First-principles data

intermetallic BaIn2 (Imma, #74)
functional: DFT (r2SCAN)
resistivity ρa at T = 300 K: 30 μΩ·cm
300 K resistivity in the b direction: 70 μΩ·cm
ρc(300 K): 52 μΩ·cm